First-principles data

Calculations on Se substituting for S (site 3 of 3) in Pt2S3 (C2/m) (1 in 18) with GAM yield an electronic density of states near the Fermi level (within about 0.4 eV) of 0.242 states/eV per atom.

Calculations on wurtzite BeSe with DD-RSH-CAM yield an absorption edge at α = 10 μm⁻¹ of 5.954 eV, a reflectance (589 nm) of 16.43 %, a refractive index n (λ = 589 nm) of 2.363, an imaginary part of the refractive index at 589 nm of 0.000, a refractive index n (λ = 193 nm) of 4.048 and an imaginary part of the refractive index at 193 nm of 0.655.

With GGA-PBEsol, we obtain for Ba2SrCl6 (110) (No. 71) (film thickness 8.2 Å) an ionization potential (IP) of 7.11 eV.

With r²SCAN, we obtain for Te-site Sb (Sb_Te) (site 1 of 3) in MgCd5Te6 (No. 115) (1/12 substitution) a substitution energy E_sub of 1.78 eV.

With MS-PBEl, we obtain for a neutral P vacancy in RaCd2P2 (I4/mmm) (25-atom cell, from the pure elements) an E_form of 1.63 eV.

Calculations on a (101) film of TiHg (about 14 Å thick, with Pd for the outermost Hg) with HSE06 (remark: doubtful) yield a net magnetic moment μ of 0.69 μ_B/atom.

With MACE-MPA-0 (machine-learned potential), we obtain for a neutral missing Sn atom (V_Sn) (6-fold site) in a sheet of Sn2S3 (supercell size: 30 atoms, chemical potential limit: S-rich) an E_form of 1.09 eV.

With r²SCAN, we obtain for a neutral missing Ga atom (V_Ga) (4-fold site) in CaAg2Ga2 (No. 129) (calculated in a cell of 30 atoms) an electronic density of states near the Fermi level (within about 0.4 eV) of 0.443 states/eV per atom.

Calculations on Ni2CuAgSn2 (No. 38) with MACE-MPA-0 (machine-learned potential) yield a mean atomic volume of 17.9 Å³ per atom.

Calculations on Ag6CdHg2Sn3S6Se6 (No. 1) with HSE06 yield a heat of formation of -0.34 eV atom⁻¹.

With LDA, we obtain for In4AlSb5 (100) (No. 119) (film thickness 9.1 Å) an E_vac − E_CBM of 4.06 eV.

Calculations on a (001) film of TiTa2W8 (about 14 Å thick (on the ordered crystal's own axes), with Nb for the outermost W) with HSE06 yield an electronic density of states near the Fermi level (within about 0.2 eV) of 0.552 states/eV per atom.

With rev-vdW-DF2, we obtain for TiSn2S2Te2Se2 (C2/m) a heat of formation of -0.51 eV atom⁻¹.

With GGA-PBEsol, we obtain for Ga-site Al (Al_Ga) (5-fold site) in Y3Au7Ga4 (No. 2) (1/8 substitution) a substitution energy E_sub of -0.21 eV.

With HSE06, we obtain for the (101) surface of CaSc2Pt3 (P4/mmm) (12.4 Å film) (remark: doubtful: it includes the strain energy of another functional's geometry) a surface energy σ of 1.54 J/m2.

Calculations on Y6PdCu5 (010) (No. 65) (film thickness 7.3 Å) with HSE06 yield an electronic density of states near the Fermi level (within about 0.2 eV) of 0.683 states/eV per atom.